reaction Ir(CH2CHCHCH2)(Cp)* → Ir(cyclo[CCHCHCHCH])(CH2CHCHCH2)* + H* on Ir(211) precovered with 5.5 H per nm², periodic surface cell of 1.82 square nanometres by rev-vdW-DF2 → C-H bond length in the transition state (breaking bond) 1.51 angstrom, TS imaginary mode frequency with a frozen slab (absolute value) 869 1/cm, net adsorbate charge at the transition state from Bader analysis -0.16 e, ΔZPE‡ (forward) -0.21 eV